Computed values

Q: What does r2SCAN give for Sc$_3$MgGa (Cmcm, #63)?
A: The spontaneous magnetization is 0.091 T and the P(E$_F$) is -8 %.

Task: estimate the r2SCAN result for Ta$_6$Cr$_5$Ru (Immm, #71).
Answer: spontaneous magnetization 0.21 T and P(E$_F$) -61 %

Q: What does r2SCAN give for HfTi$_2$MnCo$_8$ (R3m, #160)?
A: The spontaneous magnetization is 1.01 T and the P(E$_F$) is -39 %.

Q: What does r2SCAN give for K4CuNp3O12 (I4/mmm)?
A: The spontaneous magnetization is 0.079 T.

Q: What does r2SCAN give for FeNi$_6$Cu (P-6m2, #187)?
A: The spontaneous magnetization is 0.96 T and the P(E$_F$) is -53 %.

Q: What does r2SCAN give for Co$_6$Zn$_5$Ge (P2/m, #10)?
A: The spontaneous magnetization is 0.72 T and the P(E$_F$) is 8 %.

Q: What does r2SCAN give for Mg$_2$HfCo$_9$ (R-3m, #166)?
A: The spontaneous magnetization is 1.04 T and the P(E$_F$) is -59 %.

Task: estimate the r2SCAN+rVV10 result for BaVSe3 (P21/m).
Answer: spontaneous magnetization 0.085 T

Q: What does r2SCAN give for Ce$_5$Si$_4$ (P4$_1$2$_1$2, #92)?
A: The spontaneous magnetization is 0.37 T and the P(E$_F$) is 63 %.

Task: estimate the r2SCAN+rVV10 result for K$_4$VS$_4$ (P4$_2$/nmc, #137).
Answer: spontaneous magnetization 0.045 T

Q: What does r2SCAN give for EuAg$_2$SiS$_4$ (I222, #23)?
A: The spontaneous magnetization is 0.47 T.

Task: estimate the r2SCAN+U result for ScCrF$_5$ (P2$_1$/c, #14).
Answer: spontaneous magnetization 0.45 T

Task: estimate the r2SCAN+U+rVV10 result for TlMgVCl$_6$ (C2/c, #15).
Answer: spontaneous magnetization 0.096 T

Q: What does r2SCAN+rVV10 give for C$_{16}$H$_8$MnN$_{10}$O$_4$ (P2$_1$/c, #14)?
A: The spontaneous magnetization is 0.12 T.

Task: estimate the r2SCAN+U result for KTi3Si2O(PO4)6 (P-31c).
Answer: spontaneous magnetization 0.023 T and P(E$_F$) 100 %

Task: estimate the r2SCAN+U result for CeIn$_2$GaCl$_6$ (P2$_1$/c, #14).
Answer: spontaneous magnetization 0.037 T